First-principles data

At the LDA level, ordered Si<sub>0.6</sub>Ge<sub>0.4</sub> (R-3m) shows a DOS within ~0.2 eV of E<sub>F</sub> of 0.413 states/eV per atom.
At the PBE level, γ-TiFeH<sub>2</sub> (Cmmm) (-2.4% biaxial strain parallel to (001), zero out-of-plane strain) shows a DOS within ~0.2 eV of E<sub>F</sub> of 0.665 states/eV per atom, a max. atomic spin moment m<sub>s</sub> of 0.000 μB, a strain energy of 11.69 meV atom⁻¹ and an average in-plane stress (tensile positive) of -11.64 GPa.